{"compound": "Co diffusion along the coincidence interface of Ru(0001) with Si-terminated 3C-SiC(111)", "system": "matched at 4:3 surface cells, rotated by 30°, SiC strained by 1.4% and 1.4%", "method": "RPBE", "remark": "the same calculation in r2SCAN missed its lab check; an idealized interface", "energy of Co in the substitutional position above its ground-state configuration there [eV]": 0.00, "excess energy of the Co_Ru–V_Ru defect complex over the most favorable Co state there [eV]": 1.75, "energy difference between the Co interstitial or interstitialcy and the most stable state of Co there [eV]": 1.83}